Relaxed structures from a DFT study of these cases:
- MoCl5 adsorbed on a full inhibitor layer of (dimethylamino)dimethyl(3,3,3-trifluoropropyl)silane (bound by SiMe2(C2H4CF3)(NMe2) + H* → SiC5H10F3* + C2H7N; 2.1 per nm²) on amorphous SiO2 with 4.1 OH per nm²
- the reaction O-H* + MoCl5 → O-MoCl4* + HCl at a full inhibitor layer of (dimethylamino)dimethyl(3,3,3-trifluoropropyl)silane (bound by SiMe2(C2H4CF3)(NMe2) + H* → SiC5H10F3* + C2H7N; 2.1 per nm²) on amorphous SiO2 with 4.1 OH per nm²
- the reaction O-[C5H10F3Si]* + MoCl5 → O-MoCl4* + [C5H10F3Si]Cl at a full inhibitor layer of (dimethylamino)dimethyl(3,3,3-trifluoropropyl)silane (bound by SiMe2(C2H4CF3)(NMe2) + H* → SiC5H10F3* + C2H7N; 2.1 per nm²) on amorphous SiO2 with 4.1 OH per nm²
- MoCl5 adsorbed on a full inhibitor layer of (dimethylamino)dimethyl(3,3,3-trifluoropropyl)silane (bound by SiMe2(C2H4CF3)(NMe2) + H* → SiC5H10F3* + C2H7N; 2.1 per nm²), less one molecule per cell, on amorphous SiO2 with 4.1 OH per nm²
- the reaction O-H* + MoCl5 → O-MoCl4* + HCl at a full inhibitor layer of (dimethylamino)dimethyl(3,3,3-trifluoropropyl)silane (bound by SiMe2(C2H4CF3)(NMe2) + H* → SiC5H10F3* + C2H7N; 2.1 per nm²), less one molecule per cell, on amorphous SiO2 with 4.1 OH per nm²
- the reaction O-[C5H10F3Si]* + MoCl5 → O-MoCl4* + [C5H10F3Si]Cl at a full inhibitor layer of (dimethylamino)dimethyl(3,3,3-trifluoropropyl)silane (bound by SiMe2(C2H4CF3)(NMe2) + H* → SiC5H10F3* + C2H7N; 2.1 per nm²), less one molecule per cell, on amorphous SiO2 with 4.1 OH per nm²

They can include metastable forms and reference structures, such as a clean host or a free molecule. Learned potentials proposed many of the starting structures, and made any amorphous part.

A slab (C15Cl5F9H39MoO60Si32, net moment 1 μB), relaxed in r2SCAN+rVV10 with the first 34 atoms held:
161
Lattice="12.0481 0 0 -0.1842 12.0409 0 0 0 30" pbc="T T F"
H 6.495 8.504 6
H 1.397 2.37 6.221
H 5.891 4.253 6.189
H 11.44 11.547 6.236
O 0.269 11.591 6.618
O 0.771 2.226 6.933
O 8.161 3.645 7.092
H 10.633 4.226 7.212
Si 6.606 3.958 7.436
Si 6.571 8.685 7.449
Si 0.771 0.764 7.654
O 7.192 10.182 7.744
H 2.94 4.14 7.884
Si 9.444 3.98 8.027
O 5.941 2.668 8.148
O 7.549 7.546 8.092
O 5.076 8.57 8.086
O 2.237 0.405 8.21
O 6.488 5.182 8.481
O 9.145 0.083 8.704
O 11.695 0.874 8.784
O 9.067 5.368 8.81
O 3.884 10.753 8.875
O 9.703 2.679 8.951
Si 7.654 6.183 8.968
Si 7.948 10.878 9.001
Si 3.326 0.06 9.346
Si 10.2 1.178 9.301
Si 4.285 9.267 9.312
O 8.806 9.659 9.647
O 2.968 8.441 9.835
O 6.863 11.426 10.101
O 5.329 9.28 10.562
O 2.308 11.819 10.685
Si 3.022 4.301 9.334
O 3.02 5.896 9.476
O 4.476 1.162 9.662
Si 5.37 2.512 9.668
O 4.389 3.743 9.992
O 1.806 3.614 10.159
O 7.322 6.456 10.524
Si 2.85 7.027 10.587
O 6.563 2.624 10.782
O 10.343 1.076 10.902
Si 9.192 9.477 11.215
O 1.408 6.8 11.298
O 10.668 10.036 11.46
O 11.739 3.248 11.552
O 4.133 7.038 11.594
Si 1.308 3.32 11.674
O 9.017 7.966 11.741
Si 7.091 11.483 11.708
Si 10.497 2.302 11.946
O 9.075 3.142 11.876
Si 4.969 8.407 11.92
O 7.977 0.845 12.024
Si 7.604 2.406 12.008
Si 7.665 7.091 11.966
Si 2.013 0.304 12.134
O 8.15 10.338 12.109
O 1.985 1.938 12.212
O 0.314 11.857 12.323
O 6.414 7.986 12.507
O 1.668 4.586 12.656
O 5.853 11.353 12.735
Si 1.143 6.133 12.76
Si 11.436 10.622 12.755
O 3.988 9.269 12.862
O 7.94 5.972 13.078
O 0.311 9.38 13.223
O 2.748 11.617 13.247
O 11.672 6.168 13.344
O 10.803 1.782 13.433
O 7.062 2.743 13.492
H 9.326 3.893 13.596
O 1.91 7.174 13.762
O 10.374 11.216 13.845
Si 3.368 10.295 13.955
Si 1.133 8.513 14.317
H 7.874 10.179 14.254
Si 5.946 11.297 14.396
Si 10.312 0.67 14.506
O 9.323 4.259 14.491
Si 8.562 5.688 14.547
F 3.811 2.469 14.707
O 8.756 1.006 14.779
Si 7.379 1.876 14.867
H 4.543 6.424 14.883
Si 11.265 6.567 14.9
O 9.666 6.827 14.933
H 5.485 7.926 14.898
O 2.271 9.511 14.865
O 7.124 10.285 14.851
O 4.545 10.729 14.948
O 6.247 0.737 14.993
H 1.667 3.796 15.081
O -0.003 7.951 15.33
F 2.196 1.273 15.534
C 5.023 7.164 15.529
O 7.429 5.604 15.684
C 2.998 2.339 15.779
O 11.148 0.751 15.872
O 11.738 5.417 15.896
C 2.202 3.593 16.011
H 7.414 3.769 16.023
H 4.25 7.664 16.119
O 7.292 2.818 16.161
H 2.93 4.398 16.15
H 10.352 9.828 16.42
Si 6.32 6.431 16.631
H 1.488 11.07 16.59
H 8.811 10.657 16.656
F 3.769 2.012 16.827
H 7.602 8.514 16.871
H 0.51 2.693 16.987
C 9.8 10.492 17.091
C 1.229 3.494 17.186
H 5.218 4.304 17.182
H 2.251 6.612 17.187
Si 10.866 0.066 17.374
Si 0.292 5.097 17.407
H 0.625 9.812 17.47
C 7.228 7.754 17.56
C 1.157 10.762 17.582
H 8.974 1.601 17.824
C 5.593 5.144 17.777
F 3.146 9.496 17.802
C 1.448 6.465 17.915
H 0.92 7.416 18.007
H 9.652 9.958 18.032
H 1.765 3.236 18.105
H 8.074 7.353 18.123
H 10.136 4.286 18.153
C 0.276 11.828 18.223
H 1.007 0.734 18.28
H 4.724 5.596 18.269
H 6.557 8.251 18.266
C 9.837 1.234 18.385
H 7.43 4.132 18.381
C 2.398 10.466 18.38
F 3.19 11.542 18.517
C 10.89 4.965 18.56
H 10.424 2.097 18.708
H 10.424 5.946 18.689
C 6.566 4.623 18.834
H 1.911 6.249 18.882
F 5.502 2.52 19.099
H 9.466 0.738 19.287
H 0.042 11.546 19.256
H 6.937 5.43 19.469
H 11.171 4.606 19.553
F 2.107 10.029 19.627
C 5.939 3.609 19.752
Cl 11.198 8.579 20.154
F 4.876 4.119 20.417
Cl 7.765 10.186 20.388
F 6.816 3.185 20.688
Cl 8.528 7.147 21.126
Mo 9.478 9.233 21.438
Cl 10.495 11.292 21.663
Cl 9.535 8.917 23.636

A slab (C15Cl5F9H39MoO60Si32, net moment 1 μB), relaxed in r2SCAN+rVV10 with the first 34 atoms held:
161
Lattice="12.0481 0 0 -0.1842 12.0409 0 0 0 30" pbc="T T F"
H 6.495 8.504 6
H 1.397 2.37 6.221
H 5.891 4.253 6.189
H 11.44 11.547 6.236
O 0.269 11.591 6.618
O 0.771 2.226 6.933
O 8.161 3.645 7.092
H 10.633 4.226 7.212
Si 6.606 3.958 7.436
Si 6.571 8.685 7.449
Si 0.771 0.764 7.654
O 7.192 10.182 7.744
H 2.94 4.14 7.884
Si 9.444 3.98 8.027
O 5.941 2.668 8.148
O 7.549 7.546 8.092
O 5.076 8.57 8.086
O 2.237 0.405 8.21
O 6.488 5.182 8.481
O 9.145 0.083 8.704
O 11.695 0.874 8.784
O 9.067 5.368 8.81
O 3.884 10.753 8.875
O 9.703 2.679 8.951
Si 7.654 6.183 8.968
Si 7.948 10.878 9.001
Si 3.326 0.06 9.346
Si 10.2 1.178 9.301
Si 4.285 9.267 9.312
O 8.806 9.659 9.647
O 2.968 8.441 9.835
O 6.863 11.426 10.101
O 5.329 9.28 10.562
O 2.308 11.819 10.685
Si 3.016 4.3 9.331
O 3.032 5.896 9.458
O 4.472 1.161 9.657
Si 5.364 2.511 9.666
O 4.379 3.74 9.99
O 1.797 3.626 10.163
O 7.314 6.459 10.521
Si 2.862 7.021 10.571
O 6.533 2.615 10.795
O 10.351 1.095 10.903
Si 9.183 9.473 11.217
O 1.415 6.793 11.271
O 10.665 10.02 11.465
O 11.723 3.277 11.559
O 4.136 7.033 11.587
Si 1.289 3.322 11.673
Si 7.092 11.498 11.707
O 9.039 3.164 11.767
O 9.006 7.964 11.752
Si 10.451 2.355 11.931
Si 4.975 8.4 11.918
O 7.966 0.859 12.044
Si 7.603 2.431 12.002
Si 7.666 7.068 11.968
Si 2.008 0.301 12.133
O 8.147 10.346 12.107
O 1.967 1.936 12.208
O 0.315 11.838 12.336
O 6.412 7.959 12.519
O 1.664 4.585 12.662
Si 1.149 6.135 12.73
O 5.845 11.353 12.725
Si 11.42 10.616 12.759
O 3.993 9.261 12.865
O 7.959 5.921 13.05
O 11.669 6.198 13.289
O 0.269 9.369 13.269
O 2.744 11.616 13.251
O 10.756 1.808 13.414
O 7.08 2.771 13.495
O 1.914 7.173 13.738
O 10.35 11.221 13.835
Si 3.374 10.293 13.953
H 7.889 10.238 14.235
Si 1.139 8.5 14.319
Si 5.946 11.32 14.383
Si 10.293 0.683 14.475
O 9.339 4.208 14.487
Si 8.574 5.641 14.516
O 8.749 0.997 14.809
Si 11.262 6.562 14.841
H 5.189 7.737 14.816
O 7.148 10.339 14.844
Si 7.383 1.894 14.858
H 4.481 6.117 14.901
O 9.664 6.805 14.898
O 2.272 9.505 14.861
O 4.556 10.727 14.943
O 6.228 0.768 14.967
H 10.137 4.13 15.023
F 4.32 3.108 15.06
H 2.035 4.204 15.213
F 2.703 1.677 15.302
O 0.032 7.888 15.35
C 4.874 6.945 15.498
O 7.405 5.583 15.624
O 11.185 0.787 15.81
O 11.67 5.307 15.766
C 3.332 2.714 15.895
H 7.33 3.779 16.013
H 4.062 7.352 16.107
O 7.332 2.822 16.168
C 2.395 3.855 16.185
H 10.466 9.711 16.275
H 7.507 8.588 16.447
H 1.248 11.035 16.496
H 3.003 4.654 16.616
Si 6.309 6.443 16.557
H 0.668 2.648 16.651
H 9.053 10.618 16.826
F 3.916 2.231 17.007
C 1.231 3.474 17.1
C 10.097 10.383 17.053
C 7.18 7.924 17.249
Si 11.126 11.928 17.207
Si 0.067 4.917 17.327
H 5.284 4.391 17.441
C 0.888 11.497 17.421
H 1.654 0.376 17.543
H 1.75 6.74 17.525
H 10.004 3.676 17.689
F 3.034 9.457 17.673
H 8.052 7.646 17.845
C 5.765 5.261 17.901
H 6.498 8.494 17.887
H 10.109 9.831 17.998
H 1.607 3.124 18.067
C 0.912 6.37 18.12
C 10.526 4.496 18.19
H 9.871 5.372 18.162
H 0.213 7.2 18.25
H 7.633 4.207 18.263
H 9.68 1.283 18.43
H 4.996 5.773 18.494
H 0.581 9.627 18.505
C 10.697 0.928 18.619
C 1.146 10.559 18.6
C 2.592 10.159 18.739
H 11.333 1.799 18.787
C 6.889 4.781 18.817
F 3.409 11.22 18.875
H 1.295 6.103 19.108
H 10.654 4.217 19.238
H 7.399 5.616 19.304
F 5.771 2.788 19.45
H 10.677 0.348 19.546
H 0.857 11.013 19.551
F 2.782 9.373 19.823
Cl 7.571 10.792 19.765
C 6.402 3.88 19.918
Cl 9.605 7.538 20.25
F 7.429 3.443 20.682
F 5.539 4.506 20.747
Cl 6.513 7.914 20.919
Mo 8.388 9.237 21.099
Cl 10.381 10.377 21.4
Cl 8.064 9.332 23.304

A slab (C15Cl5F9H39MoO60Si32, net moment 1 μB), relaxed in r2SCAN+rVV10 with the first 34 atoms held:
161
Lattice="12.0481 0 0 -0.1842 12.0409 0 0 0 30" pbc="T T F"
H 6.495 8.504 6
H 1.397 2.37 6.221
H 5.891 4.253 6.189
H 11.44 11.547 6.235
O 0.269 11.591 6.618
O 0.771 2.226 6.933
O 8.161 3.645 7.092
H 10.633 4.226 7.212
Si 6.606 3.958 7.436
Si 6.571 8.685 7.449
Si 0.771 0.764 7.654
O 7.192 10.182 7.744
H 2.94 4.14 7.884
Si 9.444 3.98 8.027
O 5.941 2.668 8.148
O 7.549 7.546 8.092
O 5.076 8.57 8.086
O 2.237 0.405 8.21
O 6.488 5.182 8.481
O 9.145 0.083 8.704
O 11.695 0.874 8.784
O 9.067 5.368 8.81
O 3.884 10.753 8.875
O 9.703 2.679 8.951
Si 7.654 6.183 8.968
Si 7.948 10.878 9.001
Si 3.326 0.06 9.346
Si 10.2 1.178 9.301
Si 4.285 9.267 9.312
O 8.806 9.659 9.647
O 2.968 8.441 9.835
O 6.863 11.426 10.101
O 5.329 9.28 10.562
O 2.308 11.819 10.685
Si 3.014 4.301 9.329
O 3.041 5.897 9.456
O 4.472 1.16 9.657
Si 5.362 2.512 9.664
O 4.374 3.737 9.99
O 1.79 3.631 10.156
O 7.306 6.463 10.517
Si 2.864 7.021 10.569
O 6.53 2.621 10.789
O 10.35 1.097 10.902
Si 9.174 9.476 11.223
O 1.415 6.79 11.263
O 10.653 10.02 11.496
O 11.72 3.28 11.556
O 4.132 7.037 11.592
Si 1.285 3.322 11.666
O 8.999 7.964 11.75
Si 7.09 11.505 11.709
O 9.036 3.172 11.751
Si 10.445 2.36 11.926
Si 4.977 8.401 11.92
O 7.966 0.867 12.033
Si 7.603 2.439 11.992
Si 7.662 7.067 11.964
Si 1.993 0.301 12.126
O 8.14 10.35 12.112
O 1.961 1.934 12.195
O 0.298 11.848 12.324
O 6.41 7.955 12.522
O 1.67 4.582 12.656
Si 1.152 6.13 12.72
O 5.845 11.372 12.735
Si 11.416 10.627 12.78
O 4.003 9.27 12.867
O 7.956 5.907 13.031
O 11.673 6.195 13.277
O 0.287 9.392 13.285
O 2.711 11.607 13.257
O 10.74 1.817 13.411
O 7.078 2.786 13.483
O 1.919 7.166 13.728
Si 3.368 10.293 13.949
O 10.371 11.24 13.879
Si 1.147 8.491 14.319
H 7.903 10.3 14.346
O 9.357 4.203 14.449
Si 5.932 11.353 14.394
Si 10.277 0.71 14.491
Si 8.585 5.63 14.49
O 8.718 0.989 14.787
Si 11.261 6.556 14.828
Si 7.375 1.915 14.851
O 9.665 6.805 14.866
O 2.298 9.473 14.87
O 7.107 10.352 14.887
O 4.532 10.766 14.943
O 6.199 0.808 14.966
F 2.968 2.033 15.008
H 10.131 4.113 15.018
F 4.549 3.517 15.082
H 4.656 6.668 15.144
H 5.636 8.144 15.1
H 2.179 4.49 15.215
O 0.034 7.877 15.339
O 7.424 5.578 15.61
O 11.13 0.89 15.84
C 3.518 2.992 15.781
O 11.651 5.301 15.758
C 5.214 7.382 15.758
H 7.311 3.813 15.984
O 7.355 2.858 16.151
C 2.525 4.058 16.157
H 10.599 9.834 16.258
H 1.693 0.592 16.395
H 4.512 7.88 16.431
H 1.369 10.906 16.356
H 0.848 2.728 16.466
H 3.085 4.833 16.687
Si 6.573 6.533 16.692
H 8.033 8.526 16.819
F 4.041 2.373 16.859
C 1.357 3.54 16.996
C 1.168 11.777 16.983
C 10.353 10.457 17.12
H 9.289 10.707 17.063
Si 11.363 12.018 17.175
Si 0.102 4.895 17.297
H 5.237 4.618 17.446
H 1.726 6.754 17.53
C 7.796 7.69 17.481
H 10.107 3.53 17.654
H 8.731 7.172 17.71
H 1.728 3.131 17.942
Cl 5.471 10.296 17.922
C 5.824 5.382 17.964
H 10.505 9.857 18.019
H 3.097 11.821 17.978
C 0.888 6.364 18.114
C 10.611 4.344 18.182
H 9.916 5.187 18.235
H 0.181 7.187 18.24
F 2.274 9.343 18.161
C 2.042 11.699 18.235
H 7.415 3.962 18.411
H 7.403 8.094 18.416
H 5.113 5.993 18.535
Cl 7.391 0.761 18.57
C 11.189 0.943 18.72
H 10.143 1.25 18.762
H 11.812 1.836 18.799
C 6.79 4.695 18.927
C 1.926 10.383 18.945
H 1.976 0.435 18.963
H 1.27 6.101 19.104
H 10.801 4.013 19.204
H 7.447 5.411 19.427
F 0.66 10.135 19.367
F 5.188 3.049 19.532
H 11.385 0.321 19.598
Mo 6.433 11.029 19.812
C 6.064 3.956 20.018
F 2.711 10.33 20.04
Cl 8.575 10.579 20.339
F 6.915 3.287 20.824
F 5.352 4.788 20.809
Cl 5.891 8.987 20.751
Cl 5.416 0.201 21.191

A slab (C15F9H39O60Si32), relaxed in r2SCAN+rVV10 with the first 34 atoms held:
155
Lattice="12.0481 0 0 -0.1842 12.0409 0 0 0 27.5" pbc="T T F"
H 6.495 8.504 6
H 1.397 2.37 6.221
H 5.891 4.253 6.189
H 11.44 11.547 6.235
O 0.269 11.591 6.618
O 0.771 2.226 6.933
O 8.161 3.645 7.092
H 10.633 4.226 7.212
Si 6.606 3.958 7.436
Si 6.571 8.685 7.449
Si 0.771 0.764 7.654
O 7.192 10.182 7.743
H 2.94 4.14 7.884
Si 9.444 3.98 8.027
O 5.941 2.668 8.148
O 7.549 7.546 8.092
O 5.076 8.57 8.086
O 2.237 0.405 8.21
O 6.488 5.182 8.481
O 9.145 0.083 8.704
O 11.695 0.874 8.784
O 9.067 5.368 8.81
O 3.884 10.753 8.875
O 9.703 2.679 8.951
Si 7.654 6.183 8.968
Si 7.948 10.878 9
Si 3.326 0.06 9.347
Si 10.2 1.178 9.301
Si 4.285 9.267 9.312
O 8.806 9.659 9.647
O 2.968 8.441 9.835
O 6.863 11.426 10.101
O 5.329 9.28 10.562
O 2.308 11.819 10.685
Si 3.014 4.301 9.329
O 3.04 5.898 9.456
O 4.472 1.16 9.657
Si 5.362 2.512 9.664
O 4.374 3.737 9.991
O 1.79 3.631 10.156
O 7.309 6.461 10.519
Si 2.863 7.021 10.569
O 6.531 2.621 10.789
O 10.35 1.096 10.903
Si 9.176 9.476 11.222
O 1.413 6.788 11.262
O 10.656 10.02 11.491
O 11.72 3.28 11.556
O 4.131 7.037 11.592
Si 1.286 3.321 11.666
Si 7.09 11.504 11.708
O 9.037 3.171 11.756
O 9.001 7.965 11.751
Si 10.446 2.36 11.927
Si 4.976 8.401 11.919
O 7.962 0.867 12.037
Si 7.602 2.44 11.995
Si 7.663 7.068 11.965
Si 1.997 0.3 12.128
O 8.142 10.351 12.111
O 1.961 1.933 12.194
O 0.303 11.844 12.33
O 6.41 7.958 12.52
O 1.668 4.581 12.657
Si 1.15 6.13 12.72
O 5.844 11.367 12.731
Si 11.416 10.624 12.779
O 4.003 9.272 12.865
O 7.955 5.916 13.041
O 11.671 6.194 13.281
O 0.28 9.386 13.289
O 2.719 11.612 13.259
O 10.742 1.817 13.413
O 7.077 2.788 13.485
O 1.919 7.166 13.726
O 10.364 11.238 13.87
Si 3.372 10.294 13.951
Si 1.148 8.489 14.319
H 7.905 10.298 14.332
Si 5.934 11.347 14.39
Si 10.279 0.706 14.49
O 9.336 4.213 14.476
Si 8.575 5.647 14.506
O 8.723 0.995 14.791
Si 11.261 6.557 14.832
Si 7.374 1.915 14.851
O 9.665 6.815 14.875
O 2.297 9.476 14.865
O 7.115 10.355 14.882
O 4.538 10.759 14.947
O 6.202 0.804 14.959
F 2.932 2.08 14.974
H 10.118 4.126 15.036
H 5.476 8.036 14.996
F 4.533 3.538 15.095
H 4.543 6.533 15.088
H 2.18 4.544 15.262
O 0.042 7.872 15.344
O 7.413 5.609 15.624
C 5.078 7.282 15.678
O 11.137 0.868 15.837
C 3.495 3.006 15.778
O 11.646 5.299 15.761
H 7.307 3.799 16.009
O 7.343 2.842 16.162
C 2.516 4.072 16.189
H 4.362 7.786 16.333
H 10.634 9.782 16.256
H 1.379 10.957 16.282
H 1.69 0.635 16.451
H 0.832 2.741 16.45
Si 6.472 6.541 16.649
H 7.885 8.552 16.635
H 3.084 4.819 16.749
F 4.008 2.346 16.835
C 1.337 3.54 17.004
H 9.302 10.665 17.008
C 1.177 11.775 16.976
C 10.365 10.42 17.1
Si 11.368 11.985 17.166
Si 0.078 4.889 17.305
H 5.295 4.539 17.436
C 7.557 7.845 17.401
H 10.095 3.503 17.635
H 1.696 6.748 17.584
H 1.694 3.109 17.945
C 5.814 5.358 17.942
H 8.448 7.423 17.872
F 2.324 9.269 17.98
H 10.491 9.835 18.012
H 3.119 11.746 17.951
C 0.844 6.355 18.143
C 10.577 4.33 18.162
H 9.873 5.168 18.182
H 7.013 8.416 18.159
C 2.066 11.611 18.209
H 7.569 4.137 18.345
H 0.134 7.178 18.254
H 5.058 5.902 18.522
C 11.149 0.889 18.714
H 10.094 1.169 18.744
H 11.742 1.801 18.809
C 1.958 10.252 18.833
C 6.86 4.768 18.884
H 2.012 0.298 18.989
H 1.197 6.086 19.143
H 10.742 4.018 19.195
F 0.689 9.966 19.222
F 5.534 2.881 19.435
H 7.426 5.544 19.405
H 11.352 0.267 19.589
F 2.733 10.13 19.926
C 6.248 3.9 19.95
F 7.192 3.359 20.749
F 5.41 4.596 20.751

A slab (C15F9H39O60Si32), relaxed in r2SCAN+rVV10 with the first 34 atoms held:
155
Lattice="12.0481 0 0 -0.1842 12.0409 0 0 0 27.5" pbc="T T F"
H 6.495 8.504 6
H 1.397 2.37 6.221
H 5.891 4.253 6.189
H 11.44 11.547 6.235
O 0.269 11.591 6.618
O 0.771 2.226 6.933
O 8.161 3.645 7.092
H 10.633 4.226 7.212
Si 6.606 3.958 7.436
Si 6.571 8.685 7.449
Si 0.771 0.764 7.654
O 7.192 10.182 7.743
H 2.94 4.14 7.884
Si 9.444 3.98 8.027
O 5.941 2.668 8.148
O 7.549 7.546 8.092
O 5.076 8.57 8.086
O 2.237 0.405 8.21
O 6.488 5.182 8.481
O 9.145 0.083 8.704
O 11.695 0.874 8.784
O 9.067 5.368 8.81
O 3.884 10.753 8.875
O 9.703 2.679 8.951
Si 7.654 6.183 8.968
Si 7.948 10.878 9
Si 3.326 0.06 9.347
Si 10.2 1.178 9.301
Si 4.285 9.267 9.312
O 8.806 9.659 9.647
O 2.968 8.441 9.835
O 6.863 11.426 10.101
O 5.329 9.28 10.562
O 2.308 11.819 10.685
Si 3.017 4.299 9.33
O 3.035 5.896 9.457
O 4.472 1.161 9.657
Si 5.365 2.511 9.667
O 4.38 3.739 9.99
O 1.797 3.626 10.161
O 7.313 6.458 10.52
Si 2.863 7.021 10.57
O 6.533 2.613 10.796
O 10.351 1.096 10.903
Si 9.18 9.472 11.218
O 1.416 6.791 11.269
O 10.661 10.019 11.47
O 11.722 3.28 11.556
O 4.135 7.034 11.588
Si 1.288 3.321 11.67
Si 7.091 11.499 11.708
O 9.038 3.165 11.766
O 9.005 7.962 11.752
Si 10.45 2.357 11.929
Si 4.975 8.401 11.918
O 7.966 0.859 12.046
Si 7.603 2.432 12.005
Si 7.664 7.068 11.967
Si 2.004 0.3 12.132
O 8.144 10.345 12.108
O 1.962 1.934 12.205
O 0.312 11.834 12.335
O 6.412 7.961 12.516
O 1.668 4.583 12.66
Si 1.153 6.132 12.728
O 5.843 11.355 12.726
Si 11.415 10.616 12.765
O 3.994 9.263 12.863
O 7.952 5.92 13.05
O 11.673 6.194 13.288
O 0.258 9.367 13.282
O 2.738 11.614 13.251
O 10.758 1.812 13.413
O 7.079 2.776 13.497
O 1.918 7.172 13.733
O 10.348 11.228 13.84
Si 3.373 10.294 13.951
H 7.881 10.235 14.243
Si 1.139 8.494 14.321
Si 5.943 11.325 14.385
Si 10.292 0.691 14.478
O 9.328 4.207 14.487
Si 8.572 5.643 14.514
O 8.75 1.009 14.814
Si 11.262 6.554 14.84
O 7.137 10.335 14.849
Si 7.382 1.904 14.865
H 4.555 6.384 14.93
O 9.666 6.809 14.884
H 5.403 7.939 14.863
O 2.273 9.501 14.859
O 4.55 10.736 14.943
O 6.229 0.773 14.966
H 10.131 4.131 15.018
F 4.321 3.158 15.092
H 2.025 4.226 15.232
F 2.717 1.703 15.28
O 0.041 7.872 15.356
C 5.013 7.172 15.534
O 7.412 5.603 15.633
O 11.186 0.798 15.813
O 11.645 5.29 15.761
C 3.325 2.735 15.903
H 7.335 3.779 16.058
H 4.233 7.645 16.137
O 7.323 2.819 16.182
C 2.369 3.858 16.202
H 10.421 9.708 16.266
H 1.286 11.07 16.431
H 7.821 8.534 16.541
H 0.651 2.619 16.605
Si 6.398 6.531 16.585
H 2.959 4.653 16.666
H 9.038 10.686 16.764
F 3.899 2.236 17.013
C 10.062 10.404 17.027
C 1.193 3.44 17.085
Si 11.141 11.912 17.19
Si 0.005 4.861 17.323
C 7.386 7.913 17.326
H 5.237 4.536 17.45
C 0.896 11.432 17.386
H 1.667 0.28 17.64
H 9.925 3.611 17.611
H 1.641 6.712 17.571
F 3.1 9.431 17.619
C 5.762 5.377 17.915
H 6.754 8.568 17.932
H 8.197 7.541 17.958
H 10.01 9.863 17.975
H 1.556 3.075 18.05
C 10.451 4.405 18.148
H 9.796 5.283 18.164
C 0.81 6.313 18.159
H 0.56 9.434 18.182
H 0.089 7.124 18.295
H 4.017 6.615 18.387
H 9.746 1.218 18.535
H 6.607 4.938 18.456
C 1.078 10.356 18.458
C 10.779 0.881 18.65
C 2.512 9.973 18.708
H 11.41 1.76 18.79
C 4.84 6.104 18.895
H 1.194 6.039 19.144
F 3.267 11.022 19.08
H 10.583 4.076 19.18
F 3.424 4.25 19.309
H 0.681 10.676 19.426
H 5.378 6.866 19.464
H 10.831 0.288 19.567
F 2.608 9.048 19.692
C 4.206 5.185 19.902
F 5.113 4.521 20.639
F 3.413 5.859 20.761
